DFT results

At the ωB97M-V//PBE0-D3(BJ) level, the gas-phase reaction Hf(NEtMe)4 → HfH(NEtMe)3 + MeN=CHMe (remark: not checked against measurements) shows a reaction enthalpy at 298 K of 164.9 kJ/mol, a Gibbs energy of reaction at 298 K and 1 bar of 112 kJ/mol, a Gibbs energy of reaction at 500 K and 1 bar of 72 kJ/mol and a Gibbs energy of reaction at 700 K and 1 bar of 32 kJ/mol.
At the transition-state theory on r²SCAN+rVV10 level, the reaction HfCl4 → HfCl3* + Cl* at a full inhibitor layer of ethanol (bound by EtOH → C2H5O* + ½ H2; 4.2 per nm²), less one molecule per cell, on clean (111) facet of Pt (1.67 nm² supercell, gas pressure 10 Pa) (remark: not checked against measurements; a lower path may exist; from a constrained structure, not a true saddle; the inhibitors move aside, over an unknown barrier; the product can fall back, so it assumes a further step that takes 1 s; with estimated vibrations) shows a log10 of the net rate per site in s⁻¹, ignoring competing reactions (150 °C) of -5.7, a log10 of the net rate per site in s⁻¹, ignoring competing reactions (250 °C) of -4.4 and a log10 of the net rate per site in s⁻¹, ignoring competing reactions (350 °C) of -3.5.
According to ωB97X-D3(BJ), the transition state of the gas-phase protolysis MoO2Cl2 + CH3CH(CH3)OH → MoO2(CH3CH(CH3)O)Cl + HCl (singlet path) has a Mo-Cl distance (breaking bond) of 2.78 Å, a Mo-Cl Mayer bond order (breaking bond) of 0.43, a H-O distance (breaking bond) of 1.29 Å, a H-O Mayer bond order (breaking bond) of 0.31, a Mo-O distance (forming bond) of 1.97 Å and a Mo-O Mayer bond order (forming bond) of 0.64.
According to DD-PBE0, a single N-for-O substitution in an amorphous oxide with cation composition In:Ga:Zn = 1:3:2 (O site originally coordinated by Ga (1.84 Å), Zn (1.88 Å) and In (2.22 Å)) (remark: a learned potential made the glass; not checked against measurements, and a related check on crystals missed; one site in one model) has a transition level below conduction band (+1/-1) of 2.05 eV and a transition level above valence band (+1/-1) of 2.02 eV.
At the harmonic transition-state theory on rev-vdW-DF2 level, splitting of Al(CH3)3Cl* into co-products Al(CH3)2Cl* and CH3* on the (111) face of molybdenum (remark: this method missed its lab check on barriers) shows a log10 of the forward rate constant in s⁻¹ (200 °C) of 12.3, a log10 of the forward rate constant in s⁻¹ (300 °C) of 12.4, a log10 of the forward rate constant in s⁻¹ (400 °C) of 12.4 and a log10 of the backward rate constant in s⁻¹ (300 °C, per site at unit coverages) of -0.4.
At the r2SCAN meta-GGA level, a single N-for-O substitution in an amorphous oxide with cation composition In:Ga:Zn = 4:1:1 (at the oxygen site bound to gallium at 1.85 and 1.87 Å and to indium at 2.13 Å before defect formation) (remark: a learned potential made the glass; not checked against measurements, and a related check on crystals missed; a single hole may be bound too weakly; one site in one model) shows a transition level below conduction band (+1/0) of 0.96 eV, a transition level below conduction band (0/-1) of 0.14 eV, a transition level above valence band (+1/0) of 0.11 eV and a transition level above valence band (0/-1) of 0.93 eV.
According to r2SCAN meta-GGA, an O atom (bonded to 4 In; 3.27 Å from the defect) at interstitial H (charge +1; as a hydroxyl; nearest metals Zn at 2.7 Å, In at 2.7 Å, In at 2.9 Å, Zn at 3.0 Å and In at 3.2 Å) in amorphous In-Zn oxide (In:Zn = 2:1) (remark: such values missed their lab check; a learned potential made the glass) has a quadrupole coupling C_Q of ¹⁷O of 0.94 MHz and a field-gradient asymmetry η of 0.78.
At the r²SCAN on HSE06 geometries level, the V_O-Al_Si complex in α-quartz silica (P3_221) (charge 0, spin 1/2, about C1 symmetry, nucleus: O with 2 Si at 1.61 to 1.63 Å, 1.61 Å from the atom with the most spin) (remark: this charge is never the stable one; in a test radical the isotropic part was over 25% off the all-electron value) shows an isotropic ¹⁷O hyperfine coupling a of -69.2 MHz and an axial ¹⁷O hyperfine coupling b (A∥ = a + 2b) of -6.24 MHz.
At the PBEsol ΔSCF on r²SCAN geometries level, interstitial Rh in monoclinic HfO2 (P21/c) (charge +1, atom: O with 1 Rh at 2.04 Å and 3 Hf at 2.10 to 2.21 Å, 2.0 Å from the defect) (remark: such values missed their lab check) shows a core-level O 1s binding-energy shift (relative to the same site in the perfect crystal) of 0.82 eV and a core-level O 1s binding-energy shift (relative to the mean over O's sites in the perfect crystal) of 0.59 eV.
At the B3LYP-D4/C-PCM level, the third transition state in the aqueous cleavage of the Si-O bond of Si(OH)3-OGa(OH)2(H2O) (a cluster model of a silicate of Ga) by acid hydrolysis with H3O⁺ (3 further explicit waters, etchant at 1 mol/L, associative path; at this point: Si-O breaks) shows a Si-O distance (bond to the leaving group) of 2.280 Å and a magnitude of the imaginary frequency of 158 cm-1.
At the transition-state theory with Eckart tunneling on ωB97M-V//ωB97X-D3(BJ) (ωB97X-V for some structures) level, the exchange reaction WF6(g) + BH3(g) → WHF5(g) + BH2F(g) (remark: not checked against measurements) shows a log10 of the rate constant in cm³ molecule⁻¹ s⁻¹ (100 °C, high-pressure limit) of -17.1, a log10 of the rate constant in cm³ molecule⁻¹ s⁻¹ (200 °C, high-pressure limit) of -16.1, a log10 of the rate constant in cm³ molecule⁻¹ s⁻¹ (300 °C, high-pressure limit) of -15.5 and a log10 of the rate constant in cm³ molecule⁻¹ s⁻¹ (400 °C, high-pressure limit) of -15.0.
At the CCSD(T)//ωB97X-D3(BJ) level, the gas-phase dissociative ionization e⁻ + InH2(OiPr) → InH2 + OiPr⁺ (rearranged) + 2 e⁻ (remark: not checked against measurements) shows a thermochemical threshold energy at 0 K of 9.20 eV.
According to r²SCAN+rVV10, Ag adatom on free-standing 1H-WSe2 monolayer with a W monovacancy (remark: not checked against measurements; leaving the opening costs more) has a barrier to pass through the sheet from where it lands (from above) of 0.04 eV and a barrier to pass through the sheet from where it lands (from below) of 0.04 eV.
At the r2SCAN meta-GGA level, an O atom (bonded to 1 In, 1 Ga and 2 Zn at 1.93 to 2.24 Å) in low-density a-InGaZnO4 (ρ = 5.53 g/cm³) (no defects, quench #3) (remark: such values missed their lab check; a learned potential made the glass) shows a quadrupole coupling C_Q of ¹⁷O of -2.73 MHz and a field-gradient asymmetry η of 0.84.
According to HSE06 hybrid DFT, interstitial Co in anatase TiO2 (I41/amd) (remark: this charge state isn't settled) has a distance from the Co atom to its nearest neighbour, O (charge +5) of 1.76 Å, a distance from the Co atom to its nearest neighbour, O (charge +4) of 1.79 Å, a distance from the Co atom to its nearest neighbour, O (charge +3) of 1.85 Å and a distance from the Co atom to its nearest neighbour, O (charge +2) of 1.97 Å.
According to r²SCAN+rVV10//rev-vdW-DF2, SiH3 adsorbed on C54-TiSi2(111) with Si termination (remark: the same calculation in rev-vdW-DF2 missed its lab check) has a formation energy (against SiH4(g) and H2(g)) of -0.43 eV.
According to r²SCAN ΔSCF, an O atom (neighbours Ga at 1.83 Å (which has 4 O), Ga at 1.83 Å (4 O), Ga at 2.08 Å (5 O)) in amorphous Ga-Zn-O with Ga:Zn = 1:2 (no defects, quench #1) (remark: not checked against measurements; a learned potential made the glass) has a core-level O 1s binding-energy shift (relative to its element's mean in the defect-free film) of 0.23 eV.
At the r²SCAN+rVV10 level, interstitial N at the coincidence interface of Pnma NiSi(010) with two sheets of graphene (most stable interstitial site, one solute atom per 1.13 nm², matched at 4:21 surface cells, rotated by 12.6°, graphene strained by 2.4% and 1%) (remark: not checked against measurements; an idealized interface, with no sites tried inside the graphene) shows a segregation energy from an interstitial site in bulk NiSi (negative if bound) of -3.02 eV.
According to r²SCAN-D4//ωB97X-D3(BJ), gaseous GaMe2 (name: dimethylgallium) (remark: not checked against measurements) has a vertical ionization energy of 7.10 eV, an adiabatic ionization energy of 6.00 eV, a vertical electron affinity of 0.48 eV, an adiabatic electron affinity of 0.88 eV and an anion vertical detachment energy of 1.15 eV.
According to RPBE + harmonic transition-state theory on rescaled rev-vdW-DF2 geometries and vibrations, outward diffusion of H at the Al-terminated γ-TiAl(110) surface (indices of the four-atom cell, 1.5 H atoms/nm², from its most stable site 2.15 to 4.3 Å deep to that up to 2.15 Å deep, no tunneling) (remark: not checked against measurements) has a log10 of the rate constant in s⁻¹ (200 °C) of 11.6, a log10 of the rate constant in s⁻¹ (300 °C) of 11.9 and a log10 of the rate constant in s⁻¹ (400 °C) of 12.1.
At the HSE06-D3(BJ)//r²SCAN+rVV10 level, the ligand transfer F* + SiHCl(CH3)2 → H* + SiFCl(CH3)2, which hands H to a top Al atom (originally bonded to 2 O and 2 F) on a-Al2O3 surface, F surface density 7.2 nm⁻² (1.11 nm² surface cell) (remark: r2SCAN+rVV10 missed its lab check on barriers; one patch of a glass that a learned potential made; the barrier may be largely the molecule's release from another site; the surface is metastable, as it has a lower form) shows an activation barrier (from the adsorbed state) of 1.22 eV, a transition-state energy (relative to the separated reactants) of 0.26 eV, a reverse barrier (from the adsorbed products) of 0.59 eV and an overall barrier (largest rise from any state to a later one, desorption included) of 1.31 eV.
At the rev-vdW-DF2 level, the decomposition of surface-bound CHCHCHCCH to surface-bound CHCHCH and CHC on aluminum-terminated RuAl(100) (remark: this method missed its lab check) shows an activation barrier from the adsorbed reactant of 1.45 eV.
According to r²SCAN-D4//ωB97X-D3(BJ), the gas-phase dissociative ionization e⁻ + AlCl3(NHMe2) → AlCl3 + HNMe2⁺ + 2 e⁻ (remark: not checked against measurements) has a thermochemical threshold energy at 0 K of 9.79 eV.
At the scalar-relativistic r²SCAN level, the Ne–Cs pair (neutral atoms, isolated) (state: lowest found, ratio: interaction energy / unscreened nuclear repulsion energy) (remark: not checked against measurements) shows a screening function (0.2 Å apart) of 0.246, a screening function (0.25 Å apart) of 0.189, a screening function (0.3 Å apart) of 0.151, a screening function (0.4 Å apart) of 0.0998, a screening function (0.45 Å apart) of 0.0812 and a screening function (0.5 Å apart) of 0.0668.
At the LAK on r²SCAN geometries level, an O atom (neighbours Ga at 1.91 Å (which has 4 O), Ga at 1.93 Å (4 O), Zn at 2.07 Å (4 O), Zn at 2.24 Å (4 O); 2.84 Å from the defect) at an O vacancy (charge +1; the missing O was bonded to 1 Ga and 3 Zn; nearest metals Zn at 1.6 Å, Zn at 1.7 Å, Zn at 2.4 Å, Ga at 3.1 Å and Ga at 3.3 Å) in amorphous Ga-Zn-O with Ga:Zn = 1:1 (remark: a learned potential made the glass; this form is never the stable one in HSE06) shows a net s spin on the atom (in its PAW sphere) of 0.004 electrons and a net p spin on the atom (in its PAW sphere) of 0.032 electrons.
According to ωB97M-V/SMD//B3LYP-D4 with no outer waters and a literature proton hydration energy, the dissociation of aqueous [RuF(H2O)5]²⁺ into [RuF(OH)(H2O)4]⁺ and H⁺ (remark: this method missed its lab check; the method's mean absolute error on like measurements is 4.1 log units) has a pKa at 25 °C of -3.0 and a standard Gibbs energy of reaction at 25 °C of -17.3 kJ/mol.
At the harmonic transition-state theory on rev-vdW-DF2 level, the reaction of adsorbed TaI5 with adsorbed H to form adsorbed TaI4 and adsorbed HI on the Si-terminated (10-12) facet of TaSi2 (remark: this method missed its lab check on barriers; the barrier may be far too high, as the path may not begin at the reactant's lowest pose; only an estimate, as no saddle converged) shows a log10 of the forward rate constant in s⁻¹ (200 °C, per site at unit coverages) of -11.0, a log10 of the forward rate constant in s⁻¹ (300 °C, per site at unit coverages) of -6.7, a log10 of the forward rate constant in s⁻¹ (400 °C, per site at unit coverages) of -3.6 and a log10 of the backward rate constant in s⁻¹ (300 °C, per site at unit coverages) of -5.1.
According to PBE0-D3(BJ)//ωB97X-D3(BJ), the F-loss channel forming Ti(OH)⁻ in DEA to gaseous TiF(OH) (remark: not checked against measurements) has a thermochemical threshold energy at 0 K of 5.79 eV.
At the transition-state theory on optB88-vdW//r²SCAN+rVV10 level, bis(ethylcyclopentadienyl)ruthenium adsorbed on a full inhibitor layer of butanoic acid (bound by nPrCOOH + NH2* → C4H7O2* + NH3; 4.3 per nm²), less one molecule per cell, on NH2/NH-terminated amorphous Si3N4 (4.3 NH2/nm², 4.3 NH/nm²) (1.16 nm² supercell, gas pressure 10 Pa) (remark: not checked against measurements; one patch of a glass that a learned potential made; the slab has a lower form; with estimated vibrations) shows a log10 of the equilibrium fractional coverage by the intact molecule, ignoring reactions (250 °C) of -5.5.
According to PBEsol on rescaled r²SCAN geometries, a freestanding 0.51-nm-thick (111)-oriented thin film of cobalt disilicide (Fm-3m) (5-atomic-layer slab with two Si-terminated surfaces, each cleaved 1.53 Å above the underlying Si layer) (remark: not checked against measurements) has an excess energy over the bulk crystal (0 K, surplus atoms referred to diamond Si) of 0.567 eV/atom and an excess energy per nominal surface area (0 K, surplus atoms referred to diamond Si) of 1.86 J/m².
According to transition-state theory on r²SCAN+rVV10 (no better than guessing on published processes), the initial uptake of bis(2,4-dimethylpentadienyl)ruthenium after the inhibitor aniline (100 Pa; a layer with a one-molecule gap in each cell wherever it stays) on bare Ru(0001) versus amorphous Si3N4 with surface densities of 4.3 nm⁻² NH2 and 4.3 nm⁻² NH (precursor pressure of 10 Pa) (remark: this method missed its lab check on sticking probabilities; first steps on ideal surfaces, not a film's selectivity; one patch of a glass that a learned potential made; the slab has a lower form; this approach missed its lab check on selectivity; uptake on Ru(0001) may be too high) has a log10 of the uptake rate on Ru(0001) over that on Si3N4 (150 °C) of 13.4, a log10 of the uptake rate on Ru(0001) over that on Si3N4 (250 °C) of 10.5 and a log10 of the uptake rate on Ru(0001) over that on Si3N4 (350 °C) of 8.7.
At the LAK level, Zr2Ni3Si4 (Cmce) (relaxed using the r2SCAN functional, a the shortest axis and b the longest) shows a mean Fermi velocity of 4.06 ×10⁵ m/s.